When an O atom (bonded to 3 In and 1 Ga; 2.74 Å from the defect) at an O vacancy holding two H (charge 0; as two H on metals; the missing O was bonded to 3 In and 1 Zn; nearest metals In at 2.0 Å, In at 2.2 Å, In at 2.3 Å, Zn at 3.1 Å and Ga at 3.6 Å) in amorphous multicomponent oxide with In, Ga and Zn cations in a mole ratio of 2:1:1 is calculated with HSE06 on r2SCAN geometries (remark: such values missed their lab check; a learned potential made the glass), the quadrupole coupling C_Q of ¹⁷O is 2.53 MHz.
We ran DFT (r2SCAN) on an O atom (bonded to 2 Ga and 1 Zn; 3.41 Å from the defect) at an O vacancy holding one H (charge -1; as H on metal; the missing O was bonded to 2 Ga and 1 Zn; nearest metals Zn at 1.2 Å, Ga at 1.8 Å, Ga at 2.2 Å, Zn at 3.1 Å and Zn at 3.6 Å) in amorphous multicomponent oxide with In, Ga and Zn cations in a mole ratio of 1:3:2 (remark: such values missed their lab check; a learned potential made the glass; metals trap two of the electrons, and in HSE06 such forms are almost never as stable as charge +1; includes a lasting rearrangement of the glass) and found that its quadrupole coupling C_Q of ¹⁷O is 4.92 MHz and its field-gradient asymmetry η is 0.50.
We ran HSE06 on r2SCAN geometries on an O atom (bonded to 1 In, 1 Ga and 1 Zn; 3.24 Å from the defect) at interstitial H (charge +1; as a hydroxyl; nearest metals Ga at 2.4 Å, Ga at 2.5 Å, Zn at 2.9 Å, Zn at 3.1 Å and Ga at 3.2 Å) in amorphous InGaZnO4 with a low mass density of 5.24 g cm⁻³ (remark: such values missed their lab check; a learned potential made the glass) and found that its quadrupole coupling C_Q of ¹⁷O is 5.39 MHz.
When an O atom (bonded to 3 In; 2.50 Å from the defect) at an O vacancy holding one H (charge -1; as H on metal; the missing O was bonded to 1 In, 1 Ga and 1 Zn; nearest metals Ga at 1.4 Å, In at 1.8 Å, Zn at 2.2 Å, In at 3.2 Å and Zn at 3.3 Å) in amorphous multicomponent oxide with In, Ga and Zn cations in a mole ratio of 4:2:3 is calculated with LAK on r2SCAN geometries (remark: such values missed their lab check; a learned potential made the glass; it may ionize in a larger cell; metals trap two of the electrons, and in HSE06 such forms are almost never as stable as charge +1), the quadrupole coupling C_Q of ¹⁷O is 5.89 MHz.
When an O atom (bonded to 2 Ga and 1 Zn; 2.96 Å from the defect) (the higher in coupling of 2 such) at an O vacancy holding one H (charge +1; as H on metal; the missing O was bonded to 1 Ga and 3 Zn; nearest metals Zn at 1.7 Å, Zn at 1.8 Å, Zn at 2.6 Å, Ga at 3.2 Å and Ga at 3.2 Å) in a-GaZnO (Ga:Zn = 1:1) is calculated with LAK on r2SCAN geometries (remark: such values missed their lab check; a learned potential made the glass; includes a lasting rearrangement of the glass), the quadrupole coupling C_Q of ¹⁷O is 4.85 MHz.
We ran DFT (r2SCAN) on an O atom (neighbours Ga at 1.85 Å (which has 4 O), Ga at 1.87 Å (3 O), Zn at 2.17 Å (6 O); 2.92 Å from the defect) at an O vacancy (charge 0; the missing O was bonded to 2 Ga and 1 Zn; nearest metals Ga at 1.5 Å, Ga at 1.7 Å, Zn at 2.2 Å, Ga at 3.2 Å and Ga at 3.3 Å) in amorphous Ga-Zn oxide (Ga:Zn = 2:1) (remark: such values missed their lab check; a learned potential made the glass) and found that its quadrupole coupling C_Q of ¹⁷O is -3.72 MHz and its field-gradient asymmetry η is 0.63.
We ran LAK on r2SCAN geometries on an O atom (bonded to 3 Ga and 1 Zn at 1.87 to 2.46 Å) in amorphous multicomponent oxide with In, Ga and Zn cations in a mole ratio of 1:4:1 (pristine structure from quench run 1) (remark: such values missed their lab check; a learned potential made the glass) and found that its quadrupole coupling C_Q of ¹⁷O is 2.98 MHz.
When an O atom (bonded to 2 In and 1 Zn; 3.55 Å from the defect) at an O vacancy holding one H (charge -1; as H on metal; the missing O was bonded to 3 In and 1 Ga; nearest metals Ga at 1.6 Å, In at 2.2 Å, In at 2.4 Å, In at 2.5 Å and Ga at 3.4 Å) in amorphous multicomponent oxide with In, Ga and Zn cations in a mole ratio of 2:1:2 is calculated with LAK on r2SCAN geometries (remark: such values missed their lab check; a learned potential made the glass; the structure isn't a minimum in HSE06; it may ionize in a larger cell; metals trap two of the electrons, and in HSE06 such forms are almost never as stable as charge +1), the quadrupole coupling C_Q of ¹⁷O is 4.73 MHz.
When an O atom (bonded to 1 In and 3 Zn; 2.92 Å from the defect) at an O vacancy holding one H (charge -1; as H on metal; the missing O was bonded to 2 In and 2 Zn; nearest metals In at 1.7 Å, Zn at 1.9 Å, Zn at 2.0 Å, Zn at 2.6 Å and Zn at 3.3 Å) in amorphous multicomponent oxide with In, Ga and Zn cations in a mole ratio of 1:1:2 is calculated with HSE06 on r2SCAN geometries (remark: such values missed their lab check; a learned potential made the glass; it may ionize in a larger cell; metals trap two of the electrons, and in HSE06 such forms are almost never as stable as charge +1; includes a lasting rearrangement of the glass), the quadrupole coupling C_Q of ¹⁷O is 1.27 MHz.
When an O atom (bonded to 1 In and 3 Zn at 1.98 to 2.18 Å) in a-InZnO (In:Zn = 1:3) (pristine structure from quench run 1) is calculated with HSE06 on r2SCAN geometries (remark: such values missed their lab check; a learned potential made the glass), the quadrupole coupling C_Q of ¹⁷O is 2.33 MHz.
We ran HSE06 on r2SCAN geometries on an O atom (bonded to 3 In; to 4 In without the defect; 2.96 Å from the defect) at an O vacancy (charge 0; the missing O was bonded to 1 In and 3 Zn; nearest metals In at 1.2 Å, Zn at 2.0 Å, Zn at 2.4 Å, Zn at 2.8 Å and Zn at 3.3 Å) in amorphous multicomponent oxide with In, Ga and Zn cations in a mole ratio of 3:1:1 (remark: such values missed their lab check; a learned potential made the glass) and found that its quadrupole coupling C_Q of ¹⁷O is -3.18 MHz.
We ran HSE06 on r2SCAN geometries on an O atom (bonded to 1 In, 1 Ga and 2 Zn; 3.79 Å from the defect) at an O vacancy holding one H (charge -1; as H on metal; the missing O was bonded to 2 In, 1 Ga and 1 Zn; nearest metals Zn at 1.9 Å, Ga at 2.0 Å, In at 2.1 Å, In at 2.4 Å and Ga at 3.4 Å) in amorphous multicomponent oxide with In, Ga and Zn cations in a mole ratio of 3:1:2 (remark: such values missed their lab check; a learned potential made the glass; it may ionize in a larger cell; metals trap two of the electrons, and in HSE06 such forms are almost never as stable as charge +1) and found that its quadrupole coupling C_Q of ¹⁷O is 2.51 MHz.
When an O atom (bonded to 4 In; 2.59 Å from the defect) at an O vacancy (charge +2; the missing O was bonded to 4 In; nearest metals In at 2.5 Å, In at 2.6 Å, In at 2.6 Å, In at 2.8 Å and In at 3.3 Å) in amorphous In2O3 is calculated with HSE06 on r2SCAN geometries (remark: such values missed their lab check; a learned potential made the glass), the quadrupole coupling C_Q of ¹⁷O is 2.70 MHz.
When an O atom (bonded to 2 Ga and 2 Zn; 3.16 Å from the defect) at an O vacancy holding one H (charge +1; as H on metal; the missing O was bonded to 1 Ga and 3 Zn; nearest metals Ga at 1.8 Å, Zn at 1.9 Å, Zn at 2.4 Å, Zn at 3.0 Å and Zn at 3.2 Å) in a-GaZnO (Ga:Zn = 1:2) is calculated with DFT (r2SCAN) (remark: such values missed their lab check; a learned potential made the glass), the quadrupole coupling C_Q of ¹⁷O is -1.91 MHz and the field-gradient asymmetry η is 0.53.
When an O atom (bonded to 2 Ga; to 1 In and 2 Ga without the defect; 1.75 Å from the defect) at interstitial H (charge -1; as a hydroxyl; nearest metals In at 2.6 Å, In at 2.8 Å, Ga at 2.9 Å, Ga at 3.0 Å and Ga at 3.4 Å) in amorphous In-Ga oxide (In:Ga = 1:2) is calculated with HSE06 on r2SCAN geometries (remark: such values missed their lab check; a learned potential made the glass; metals trap two of the electrons, and in HSE06 such forms are almost never as stable as charge +1), the quadrupole coupling C_Q of ¹⁷O is 4.38 MHz.
When an O atom (bonded to 2 In, 1 Ga and 1 Zn; 2.74 Å from the defect) at an O vacancy holding two H (charge 0; as two H on metals; the missing O was bonded to 1 Ga and 3 Zn; nearest metals Zn at 1.7 Å, Zn at 1.9 Å, Zn at 1.9 Å, Ga at 2.4 Å and In at 3.5 Å) in amorphous multicomponent oxide with In, Ga and Zn cations in a mole ratio of 1:2:1 is calculated with HSE06 on r2SCAN geometries (remark: such values missed their lab check; a learned potential made the glass; includes a lasting rearrangement of the glass), the quadrupole coupling C_Q of ¹⁷O is 1.53 MHz.